Relaxed structures from a DFT study of perovskite CaTiO3 with 2 Na for Ca and 1 O vacancy in 8 formula units; lowest arrangement found, stress-free

They can include metastable forms, forms that only their symmetry keeps from distorting, and reference structures, such as a clean host or a free molecule. Many lattices were held, and may come from another functional. Learned potentials proposed many of the starting structures, and made any amorphous part.

A crystal, started in the perovskite structure (6 Ca, 2 Na, 23 O and 8 Ti atoms), loosely relaxed in PBEsol with the lattice free:
39
Lattice="7.7348 0.0017 -0.0516 0.0016 7.5814 -0.0035 -0.0515 -0.0035 7.5675" pbc="T T T"
O 5.411 1.732 0.017
O 2.199 2.167 0.023
O 2.218 5.372 -0.007
Na 0.135 0.094 0.051
O 5.223 5.941 0.078
O 7.718 5.289 1.429
O 7.712 2.269 1.586
O 2.075 7.494 1.62
O 5.389 3.883 1.72
Ti 5.918 1.872 1.842
Ti 1.756 5.656 1.79
Ti 5.976 5.666 1.782
Ti 2.115 1.906 1.916
O 6.115 7.572 2.089
O 3.881 1.733 2.227
O 2.324 3.904 2.256
Ca 0.113 3.726 3.643
Ca 4.181 3.689 3.728
O 5.961 5.465 3.724
O 1.429 5.918 3.724
O 1.495 1.676 3.751
O 6.067 2.195 3.788
Na 3.754 0.08 3.892
Ca 7.56 0.03 4.032
O 3.74 5.38 5.324
O 5.479 0.018 5.437
O 3.765 2.176 5.421
O 1.495 3.783 5.454
Ti 1.948 1.899 5.59
Ti 1.956 5.673 5.553
Ti 5.821 1.871 5.7
Ti 5.799 5.718 5.694
O 2.096 7.576 5.832
O 7.64 1.675 5.925
O 7.588 5.927 5.931
O 5.886 3.819 6
Ca 0.154 3.684 7.326
Ca 3.939 3.78 7.412
Ca 3.713 0.117 7.465

A crystal, started in the perovskite structure (6 Ca, 2 Na, 23 O and 8 Ti atoms), loosely relaxed in PBEsol with the lattice free:
39
Lattice="7.5767 -0.0023 -0.0543 -0.0023 7.6528 0.0011 -0.0542 0.0011 7.6116" pbc="T T T"
O 5.395 2.137 0.017
Na 7.303 3.86 -0.013
O 5.389 5.569 0.016
O 2.161 1.498 0.052
O 2.158 6.223 0.058
O 1.626 3.855 1.424
O 5.347 0.024 1.722
O 0.037 1.491 1.706
O 0.029 6.197 1.703
Ti 5.696 1.922 1.834
Ti 1.865 2.105 1.773
Ti 1.864 5.602 1.781
Ti 5.685 5.762 1.836
O 5.902 3.85 2.181
O 3.684 2.005 2.275
O 3.687 5.682 2.277
Ca -0.005 0.017 3.707
O 1.542 2.126 3.747
O 1.541 5.62 3.749
Ca 4.114 0.026 3.768
O 5.937 1.667 3.815
O 5.931 6.043 3.816
Ca 3.745 3.83 3.862
Ca 7.445 3.855 4.013
O 3.746 1.65 5.43
O 5.442 3.86 5.377
O 3.746 6.094 5.443
O 1.497 0.045 5.466
Ti 1.889 1.902 5.625
Ti 1.903 5.748 5.643
Ti 5.728 1.955 5.709
O 2.166 3.874 5.737
Ti 5.716 5.748 5.707
O 5.876 0.035 5.982
O -0.023 2.236 6.016
O -0.027 5.51 6.019
Ca 3.936 0.029 7.385
Ca 0.144 0.019 7.459
Na 3.757 3.841 7.474

A crystal, started in the perovskite structure (6 Ca, 2 Na, 23 O and 8 Ti atoms), loosely relaxed in PBEsol with the lattice free:
39
Lattice="7.6021 -0.0617 -0.0016 -0.0616 7.5535 -0.0019 -0.0016 -0.0019 7.6973" pbc="T T T"
Ca 0.137 3.677 0.028
Ca 3.824 3.818 0.021
Ca 0.211 7.387 0.002
O 2.183 0.032 1.607
O 7.563 1.602 1.608
O 5.933 3.68 1.558
Ti 5.596 1.753 1.715
O 3.817 5.39 1.738
Ti 1.883 5.689 1.946
Ti 1.848 1.872 1.984
Ti 5.692 5.549 2.004
O -0.002 5.985 2.047
O 1.685 3.786 2.178
O 5.567 0.041 2.429
O 3.881 2.152 2.356
O 1.652 1.532 3.82
O 5.587 5.219 3.822
O 2.123 5.954 3.824
Ca 3.695 0.171 3.866
Ca 3.556 3.946 3.854
Na 0.015 3.965 3.866
Ca 7.495 7.413 3.864
O 5.566 0.032 5.272
O 3.888 2.145 5.319
O 1.693 3.782 5.451
O 0.004 5.973 5.6
Ti 1.883 1.883 5.819
Ti 5.713 5.579 5.844
Ti 1.886 5.652 5.772
O 3.816 5.371 5.915
O 2.193 0.026 6.026
O 7.569 1.593 6.045
Ti 5.609 1.758 5.97
O 5.947 3.679 6.119
O 5.134 1.462 7.689
O 2.101 2.267 7.662
O 1.69 5.408 7.673
O 5.865 5.961 7.664
Na 3.73 7.181 7.693

A crystal, started in the perovskite structure (6 Ca, 2 Na, 23 O and 8 Ti atoms), loosely relaxed in PBEsol with the lattice free:
39
Lattice="7.6925 -0.0401 0.0119 -0.04 7.579 0.0094 0.0119 0.0094 7.5919" pbc="T T T"
O 5.653 5.404 0.04
O 2.243 5.824 0.012
O 1.614 1.5 0.093
O 6.164 2.037 0.094
O 5.514 0.043 1.654
O 3.836 2.355 1.7
O 1.472 3.749 1.676
O 0.046 6.103 1.673
Ti 2.07 1.988 1.886
Ti 5.584 1.954 1.88
Ti 5.685 5.599 1.943
Ti 1.85 5.736 1.898
O 2.331 0.033 2.147
O 6.262 3.729 2.141
O 3.893 5.432 2.211
O 1.645 2.039 3.7
O 5.766 1.6 3.767
O 1.638 5.513 3.803
O 6.044 5.966 3.83
Ca 3.97 7.308 3.842
Na 3.708 3.73 3.902
Ca 0.09 3.809 3.873
Ca 0.16 7.439 3.94
O 3.872 5.409 5.437
O 2.254 7.56 5.448
O 6.154 3.734 5.535
O 7.691 1.424 5.622
Ti 5.682 1.873 5.686
Ti 5.688 5.59 5.698
Ti 1.905 5.663 5.741
Ti 1.79 1.843 5.769
O 3.856 2.093 5.887
O 1.592 3.731 5.898
O 0.042 5.974 5.936
O 5.44 7.536 6.004
Ca 3.731 0.027 7.544
Ca 7.369 -0.019 7.515
Na 3.726 3.939 7.483
Ca 7.548 3.93 7.588

A crystal, started in the perovskite structure (6 Ca, 2 Na, 23 O and 8 Ti atoms), loosely relaxed in PBEsol with the lattice free:
39
Lattice="7.6371 -0.0007 0.0487 -0.0007 7.6383 -0.0007 0.0487 -0.0007 7.5938" pbc="T T T"
O 2.086 1.626 0.04
Ca 0.119 3.822 0.01
O 2.086 6.035 0.04
Ca 0.241 0.01 0.201
Na 3.84 0.01 0.189
O 5.884 0.003 1.631
O 7.61 2.161 1.716
O 2.09 3.827 1.745
O 7.611 5.485 1.712
Ti 5.729 1.921 1.838
Ti 5.733 5.74 1.834
Ti 1.984 1.89 1.906
Ti 1.984 5.764 1.904
O 1.625 0.007 2.193
O 3.812 1.737 2.286
O 3.813 5.91 2.283
O 5.568 3.82 2.351
Ca 0.053 3.83 3.43
Ca 3.631 3.827 3.653
Ca 3.999 0.004 3.821
O 5.989 1.463 3.944
O 1.631 2.202 3.856
O 1.631 5.457 3.855
O 5.992 6.175 3.938
Ca 0.19 0.005 4.007
O 2.176 0.01 5.356
O 3.922 2.074 5.438
O 6.354 3.825 5.408
O 3.922 5.587 5.436
Ti 2.063 1.905 5.709
Ti 5.894 2.087 5.682
Ti 5.894 5.563 5.682
Ti 2.062 5.742 5.711
O 1.797 3.831 6.015
O 7.607 1.498 6.074
O 7.604 6.16 6.071
O 5.513 2.153 7.6
Na 3.763 3.823 7.569
O 5.514 5.488 7.597

A crystal, started in the perovskite structure (6 Ca, 2 Na, 23 O and 8 Ti atoms), relaxed in LDA with the lattice free:
39
Lattice="7.5845 -0.0006 0.0014 -0.0006 7.5271 -0.0757 0.0015 -0.0755 7.5072" pbc="T T T"
O 1.679 1.661 0.01
O 5.87 1.682 0.016
Ca 7.583 3.335 -0.026
O 2.357 5.971 0.01
O 5.222 5.978 0.007
O 7.57 5.246 1.255
O 2.325 3.844 1.61
O 5.197 3.865 1.632
O 3.773 1.517 1.73
Ti 1.698 5.571 1.713
Ti 5.858 5.577 1.711
Ti 1.886 1.762 1.874
Ti 5.67 1.773 1.882
O 7.564 2.248 2.049
O 1.606 7.469 2.14
O 5.926 7.476 2.145
Ca 3.761 3.724 3.581
O 1.651 5.353 3.65
Na 3.786 0.14 3.725
O 2.056 2.235 3.746
O 5.954 5.366 3.653
O 5.494 2.247 3.751
Ca 7.576 3.591 3.946
Ca 7.564 7.364 3.866
O 3.797 5.241 5.326
O 2.184 -0.017 5.379
O 5.41 -0.013 5.382
O 7.576 1.673 5.364
Ti 1.912 1.817 5.575
Ti 5.653 1.829 5.577
Ti 1.866 5.602 5.572
Ti 5.652 5.59 5.551
O 0.008 5.941 5.715
O 3.784 2.127 5.873
O 1.599 3.763 5.924
O 5.995 3.768 5.924
Ca 3.786 0.15 7.259
Ca 3.778 3.894 7.323
Na 7.555 -0.055 7.494

A crystal, started in the perovskite structure (6 Ca, 2 Na, 23 O and 8 Ti atoms), relaxed in PBEsol with the lattice free:
39
Lattice="7.6767 0.0011 -0.0032 0.0012 7.6199 -0.0688 -0.0031 -0.0688 7.5738" pbc="T T T"
O 5.949 1.697 0.006
O 1.762 1.752 0.024
O 5.266 6.033 0.022
O 2.345 6.055 0.012
O 0.002 5.291 1.288
O 5.338 3.894 1.628
O 2.444 3.962 1.691
Ti 1.729 5.645 1.725
Ti 5.949 5.626 1.727
O 3.859 1.544 1.761
Ti 1.908 1.786 1.907
Ti 5.74 1.756 1.883
O 0.028 2.266 2.049
O 6.062 7.563 2.137
O 1.68 7.584 2.154
Ca 3.885 3.743 3.633
O 5.961 5.442 3.683
O 1.585 5.48 3.696
Na 3.82 0.094 3.764
O 5.617 2.247 3.775
O 2.093 2.277 3.785
Ca 0.007 7.467 3.907
Ca 7.665 3.635 3.958
O 2.153 0.009 5.449
O 5.443 -0.002 5.44
O 7.667 1.715 5.433
O 3.787 5.335 5.369
Ti 5.718 1.827 5.62
Ti 1.938 1.851 5.623
Ti 1.953 5.645 5.586
Ti 5.798 5.671 5.631
O 7.619 6.022 5.776
O 3.829 2.164 5.896
O 1.581 3.837 5.96
O 6.012 3.825 5.96
Ca 3.818 0.146 7.325
Ca 3.837 3.937 7.399
Ca 7.645 3.307 7.529
Na 0.034 -0.034 7.555

A crystal, started in the perovskite structure (6 Ca, 2 Na, 23 O and 8 Ti atoms), relaxed in r2SCAN+rVV10 with the lattice free:
39
Lattice="7.6735 0.0004 -0.0026 0.0004 7.6181 -0.0627 -0.0025 -0.0627 7.584" pbc="T T T"
O 1.736 1.727 0.022
O 5.936 1.687 0.009
O 2.338 6.05 0.02
O 5.267 6.033 0.026
O 7.664 5.315 1.301
O 5.325 3.897 1.635
O 2.402 3.944 1.68
Ti 5.931 5.636 1.739
Ti 1.723 5.65 1.734
O 3.84 1.555 1.758
Ti 1.908 1.79 1.903
Ti 5.735 1.768 1.888
O 0.008 2.26 2.057
O 1.675 7.58 2.167
O 6.027 7.566 2.154
Ca 3.86 3.755 3.646
O 5.957 5.437 3.695
O 1.598 5.462 3.706
Na 3.811 0.132 3.767
O 5.592 2.242 3.784
O 2.078 2.265 3.792
Ca 7.672 7.478 3.908
Ca 7.653 3.643 3.964
O 2.152 0.006 5.444
O 5.435 -0.002 5.436
O 7.654 1.713 5.443
O 3.784 5.341 5.389
Ti 5.711 1.83 5.629
Ti 1.928 1.851 5.632
Ti 1.945 5.656 5.601
Ti 5.784 5.678 5.643
O 7.615 6.023 5.798
O 3.817 2.159 5.906
O 1.587 3.835 5.973
O 6 3.827 5.972
Ca 3.812 0.15 7.34
Ca 3.827 3.927 7.412
Ca 7.639 3.33 7.546
Na 0.016 -0.029 7.565
